First-principles data

ZrO2 (polar orthorhombic Pca2₁) doped with Zn on 3.12% of the cation sublattice and charge-balanced by vacancies on 1.56% of O sites (Zr31ZnO63 SQS (one configuration), (001) film strained biaxially by +2%, collective polarization reversal, o-t-o path) was studied in PBEsol (remark: not checked against measurements; the tetragonal structure is no minimum here, so the path may pass by others), where its total energy change on polarization reversal with the dopant configuration frozen equals 6.5 meV per formula unit and its spontaneous polarization P_s (half the switched charge along c) equals 42.2 μC cm⁻².